Calculated properties

DFT-HSE06 predicts that Al on Ge's site next to F on O's site in α-quartz GeO2 (P3121) (charge +1, spin 1/2, about C1 symmetry, nucleus: Ge with 4 O at 1.73 to 1.74 Å, 3.54 Å from the atom with the most spin) (remark: HSE06, which gave the structure, may spread the hole too far; the isotropic part lacks core polarization) has an isotropic hyperfine coupling A_iso of the ⁷³Ge nucleus of 1.34 MHz and a ⁷³Ge dipolar hyperfine constant T (A∥ = a_iso + 2T) of -0.06 MHz.
r²SCAN+rVV10 gives Pt_4 on hydroxylated m-HfO2(-111) (2.3 terminal and 2.3 bridging OH groups per nm²) (unreacted with the surface) (remark: this method missed its lab check) an energy change on going from the flat-lying to the heaped or upright form of -0.67 eV.